Calculated properties

With HSE06 on r2SCAN geometries, we obtain for an In atom (bonded to 5 O; 3.27 Å from the defect) at interstitial H (charge -1; as H on metal; nearest metals In at 1.8 Å, Ga at 2.2 Å, Zn at 2.6 Å, Zn at 2.7 Å and Ga at 2.9 Å) in amorphous In-Ga-Zn-O (In:Ga:Zn = 5:1:6) (remark: such values missed their lab check, which had only other elements; a learned potential made the glass; usually not the lowest form at this charge) an indium-115 quadrupolar coupling C_Q of 209 MHz. With HSE06 on r2SCAN geometries, we obtain for an In atom (with a share of the trapped electrons; neighbours O at 2.15, 2.21, 2.27, 2.36 and 2.36 Å; nearest metal In at 2.74 Å; 2.72 Å from the defect) at interstitial H (charge -1; as a hydroxyl; nearest metals Ga at 2.4 Å, In at 2.6 Å, In at 2.7 Å, In at 2.7 Å and In at 3.2 Å) in amorphous In-Ga-Zn oxide (In:Ga:Zn = 10:1:1) (remark: such values missed their lab check, which had only other elements; a learned potential made the glass; metals trap two of the electrons, and in HSE06 such forms are almost never as stable as charge +1; includes a lasting rearrangement of the glass) an indium-115 quadrupolar coupling C_Q of 195 MHz and a quadrupolar asymmetry parameter ηQ of 0.50. With DFT (r2SCAN), we obtain for an In atom (bonded to 5 O; 3.97 Å from the defect) at an O vacancy holding one H (charge -1; as H on metal; the missing O was bonded to 1 In, 2 Ga and 1 Zn; nearest metals Ga at 1.6 Å, Ga at 1.6 Å, Zn at 2.1 Å, In at 2.1 Å and In at 3.7 Å) in amorphous In-Ga-Zn-O (In:Ga:Zn = 2:1:1) (remark: such values missed their lab check, which had only other elements; a learned potential made the glass; it may ionize in a larger cell; metals trap two of the electrons, and in HSE06 such forms are almost never as stable as charge +1) an indium-115 quadrupolar coupling C_Q of 201 MHz and a quadrupolar asymmetry parameter ηQ of 0.54. With LAK on r2SCAN geometries, we obtain for an In atom (bonded to 5 O; 2.19 Å from the defect) at an O vacancy (charge +2; the missing O was bonded to 2 In and 2 Zn; nearest metals Zn at 2.0 Å, In at 2.2 Å, Zn at 2.3 Å, In at 2.4 Å and In at 3.6 Å) in amorphous In-Zn oxide (In:Zn = 2:1) (remark: such values missed their lab check, which had only other elements; a learned potential made the glass; includes a lasting rearrangement of the glass) an indium-115 quadrupolar coupling C_Q of 152 MHz. Calculations on an In atom (neighbours O at 2.19, 2.21, 2.21, 2.22 and 2.23 Å; H at 1.78 Å; nearest metal In at 3.11 Å; 1.78 Å from the defect) at an O vacancy with one H 3.6 Å away (charge -1; as H on metal; the missing O was bonded to 3 In and 1 Ga; the metals nearest to the vacant site are Ga at 1.3 Å, In at 1.7 Å, In at 2.6 Å, In at 2.6 Å and In at 3.7 Å) in amorphous InGaO_x (In/Ga = 3/1) with LAK on r2SCAN geometries (remark: such values missed their lab check, which had only other elements; a learned potential made the glass; metals trap two of the electrons, and in HSE06 such forms are almost never as stable as charge +1) yield an indium-115 quadrupolar coupling C_Q of -265 MHz and a quadrupolar asymmetry parameter ηQ of 0.34. With HSE06 on r2SCAN geometries, we obtain for an In atom (bonded to 5 O; to 6 O without the defect; 2.25 Å from the defect) at an O vacancy (charge +2; the missing O was bonded to 2 In and 1 Ga; nearest metals Ga at 2.1 Å, In at 2.2 Å, In at 2.3 Å, In at 3.2 Å and Zn at 3.3 Å) in amorphous In-Ga-Zn oxide (In:Ga:Zn = 3:1:1) (remark: such values missed their lab check, which had only other elements; a learned potential made the glass; includes a lasting rearrangement of the glass) an indium-115 quadrupolar coupling C_Q of -198 MHz. Calculations on an In atom (bonded to 5 O; 3.68 Å from the defect) at interstitial H (charge +1; as a hydroxyl; nearest metals Zn at 2.4 Å, In at 2.6 Å, In at 2.7 Å, In at 2.8 Å and Zn at 2.8 Å) in amorphous In-Zn oxide (In:Zn = 5:1) with HSE06 on r2SCAN geometries (remark: such values missed their lab check, which had only other elements; a learned potential made the glass) yield an indium-115 quadrupolar coupling C_Q of 223 MHz. With DFT (r2SCAN), we obtain for an In atom (bonded to 5 O; 2.31 Å from the defect) at an O vacancy (charge +2; the missing O was bonded to 2 In and 1 Ga; nearest metals In at 2.3 Å, Ga at 2.7 Å, In at 2.8 Å, Ga at 3.1 Å and Ga at 3.3 Å) in amorphous In-Ga-Zn-O (In:Ga:Zn = 1:4:1) (remark: such values missed their lab check, which had only other elements; a learned potential made the glass) an indium-115 quadrupolar coupling C_Q of -247 MHz and a quadrupolar asymmetry parameter ηQ of 0.35. Calculations on an In atom (bonded to 6 O at 2.09 to 2.31 Å) in amorphous InZnO_x (In/Zn = 1/1) (pristine, quenched model 7) with DFT (r2SCAN) (remark: such values missed their lab check, which had only other elements; a learned potential made the glass) yield an indium-115 quadrupolar coupling C_Q of 134 MHz and a quadrupolar asymmetry parameter ηQ of 0.47. Calculations on an In atom (bonded to 5 O; 2.59 Å from the defect) at an O vacancy (charge +2; the missing O was bonded to 2 In and 1 Ga; nearest metals Ga at 2.3 Å, In at 2.5 Å, In at 2.6 Å, Zn at 2.9 Å and In at 3.1 Å) in amorphous In-Ga-Zn oxide (In:Ga:Zn = 3:2:1) with HSE06 on r2SCAN geometries (remark: such values missed their lab check, which had only other elements; a learned potential made the glass; the sign means little, as η is near 1) yield an indium-115 quadrupolar coupling C_Q of -260 MHz. With LAK on r2SCAN geometries, we obtain for an In atom (neighbours O at 2.01, 2.12, 2.12, 2.27 and 2.31 Å; nearest metal Zn at 3.01 Å; 2.61 Å from the defect) at an O vacancy (charge +2; the missing O was bonded to 3 In and 1 Ga; nearest metals Ga at 2.3 Å, In at 2.6 Å, In at 2.6 Å, In at 2.6 Å and Zn at 2.7 Å) in amorphous In-Ga-Zn-O (In:Ga:Zn = 4:1:1) (remark: such values missed their lab check, which had only other elements; a learned potential made the glass; the sign means little, as η is near 1) an indium-115 quadrupolar coupling C_Q of -363 MHz and a quadrupolar asymmetry parameter ηQ of 0.94. With DFT (r2SCAN), we obtain for an In atom (bonded to 4 O; to 6 O without the defect; 2.73 Å from the defect) at an O vacancy (charge +2; the missing O was bonded to 4 In; nearest metals In at 2.2 Å, In at 2.4 Å, In at 2.6 Å, In at 2.7 Å and In at 3.5 Å) in amorphous InGaO_x (In/Ga = 2/1) (remark: such values missed their lab check, which had only other elements; a learned potential made the glass; the sign means little, as η is near 1) an indium-115 quadrupolar coupling C_Q of 413 MHz and a quadrupolar asymmetry parameter ηQ of 0.93. With LAK on r2SCAN geometries, we obtain for an In atom (bonded to 6 O; 3.73 Å from the defect) at interstitial H (charge -1; as H on metal; nearest metals Zn at 1.9 Å, In at 1.9 Å, Zn at 2.1 Å, Zn at 2.2 Å and In at 3.4 Å) in amorphous In-Ga-Zn-O (In:Ga:Zn = 2:1:3) (remark: such values missed their lab check, which had only other elements; a learned potential made the glass; usually not the lowest form at this charge; includes a lasting rearrangement of the glass) an indium-115 quadrupolar coupling C_Q of 214 MHz. With DFT (r2SCAN), we obtain for an In atom (bonded to 6 O at 2.03 to 2.52 Å) in amorphous InGaO_x (In/Ga = 1/2) (pristine, quenched model 7) (remark: such values missed their lab check, which had only other elements; a learned potential made the glass) an indium-115 quadrupolar coupling C_Q of -300 MHz and a quadrupolar asymmetry parameter ηQ of 0.44. Calculations on an In atom (bonded to 5 O; 2.74 Å from the defect) at an O vacancy (charge 0; the missing O was bonded to 1 In and 2 Zn; nearest metals Zn at 1.9 Å, Zn at 2.0 Å, Ga at 2.7 Å, In at 2.7 Å and Zn at 3.5 Å) in amorphous In-Ga-Zn-O (In:Ga:Zn = 1:1:2) with DFT (r2SCAN) (remark: such values missed their lab check, which had only other elements; a learned potential made the glass) yield an indium-115 quadrupolar coupling C_Q of 287 MHz and a quadrupolar asymmetry parameter ηQ of 0.69. Calculations on an In atom (bonded to 5 O; to 6 O without the defect; 2.67 Å from the defect) at an O vacancy (charge +2; the missing O was bonded to 3 In and 1 Zn; nearest metals Zn at 2.4 Å, In at 2.4 Å, In at 2.5 Å, In at 2.7 Å and In at 2.9 Å) in amorphous In-Ga-Zn-O (In:Ga:Zn = 1:3:6) with HSE06 on r2SCAN geometries (remark: such values missed their lab check, which had only other elements; a learned potential made the glass; includes a lasting rearrangement of the glass) yield an indium-115 quadrupolar coupling C_Q of 267 MHz. Calculations on an In atom (neighbours O at 2.14, 2.15, 2.19 and 2.25 Å; H at 1.76 Å; nearest metal Ga at 3.22 Å; 1.76 Å from the defect) at an O vacancy holding one H (charge -1; as H on metal; the missing O was bonded to 1 In, 1 Ga and 1 Zn; nearest metals Zn at 1.7 Å, Ga at 1.9 Å, In at 2.6 Å, Ga at 3.0 Å and Ga at 3.4 Å) in amorphous In-Ga-Zn-O (In:Ga:Zn = 1:2:1) with LAK on r2SCAN geometries (remark: such values missed their lab check, which had only other elements; a learned potential made the glass; it may ionize in a larger cell; metals trap two of the electrons, and in HSE06 such forms are almost never as stable as charge +1) yield an indium-115 quadrupolar coupling C_Q of -328 MHz and a quadrupolar asymmetry parameter ηQ of 0.48. Calculations on an In atom (bonded to 6 O; 3.35 Å from the defect) at an O vacancy holding two H (charge 0; as two H on metals; the missing O was bonded to 3 In; nearest metals In at 2.2 Å, In at 2.3 Å, In at 2.4 Å, In at 3.2 Å and In at 3.2 Å) in amorphous In₂O₃ with HSE06 on r2SCAN geometries (remark: such values missed their lab check, which had only other elements; a learned potential made the glass) yield an indium-115 quadrupolar coupling C_Q of -150 MHz. Calculations on an In atom (bonded to 5 O and 1 H; to 6 O without the defect; 2.14 Å from the defect) at an O vacancy holding two H (charge 0; as two H on metals; the missing O was bonded to 2 In and 2 Ga; nearest metals Ga at 2.2 Å, In at 2.3 Å, In at 2.4 Å, Ga at 2.5 Å and In at 3.4 Å) in amorphous In-Ga-Zn oxide (In:Ga:Zn = 2:3:1) with HSE06 on r2SCAN geometries (remark: such values missed their lab check, which had only other elements; a learned potential made the glass) yield an indium-115 quadrupolar coupling C_Q of 168 MHz. With HSE06 on r2SCAN geometries, we obtain for an In atom (with a share of the trapped electrons; neighbours O at 2.10, 2.13, 2.26 and 2.47 Å; nearest metal In at 2.75 Å; 2.95 Å from the defect) at interstitial H (charge -1; as a hydroxyl; nearest metals Zn at 2.3 Å, Zn at 2.4 Å, In at 3.0 Å, Ga at 3.0 Å and In at 3.0 Å) in amorphous InGaZnO4 (cooled at 270 K/ps) (remark: such values missed their lab check, which had only other elements; a learned potential made the glass; metals trap two of the electrons, and in HSE06 such forms are almost never as stable as charge +1) an indium-115 quadrupolar coupling C_Q of -373 MHz and a quadrupolar asymmetry parameter ηQ of 0.65. Calculations on an In atom (bonded to 5 O; 2.45 Å from the defect) at an O vacancy (charge +2; the missing O was bonded to 3 In and 1 Zn; nearest metals In at 2.2 Å, Zn at 2.2 Å, In at 2.5 Å, In at 2.5 Å and Zn at 3.2 Å) in amorphous InZnO_x (In/Zn = 1/2) with HSE06 on r2SCAN geometries (remark: such values missed their lab check, which had only other elements; a learned potential made the glass; includes a lasting rearrangement of the glass; the sign means little, as η is near 1) yield an indium-115 quadrupolar coupling C_Q of 274 MHz. Calculations on an In atom (bonded to 5 O; 3.78 Å from the defect) at an O vacancy (charge +2; the missing O was bonded to 2 In and 2 Ga; nearest metals Ga at 2.0 Å, Ga at 2.1 Å, In at 2.4 Å, In at 2.5 Å and Ga at 3.2 Å) in amorphous InGaO_x (In/Ga = 1/1) with DFT (r2SCAN) (remark: such values missed their lab check, which had only other elements; a learned potential made the glass) yield an indium-115 quadrupolar coupling C_Q of -211 MHz and a quadrupolar asymmetry parameter ηQ of 0.63. With DFT (r2SCAN), we obtain for an In atom (bonded to 4 O; 3.82 Å from the defect) at an O vacancy (charge 0; the missing O was bonded to 1 In, 1 Ga and 1 Zn; nearest metals Ga at 1.7 Å, Zn at 1.8 Å, Zn at 2.6 Å, In at 2.9 Å and Ga at 3.7 Å) in amorphous In-Ga-Zn-O (In:Ga:Zn = 2:1:2) (remark: such values missed their lab check, which had only other elements; a learned potential made the glass) an indium-115 quadrupolar coupling C_Q of 210 MHz and a quadrupolar asymmetry parameter ηQ of 0.52.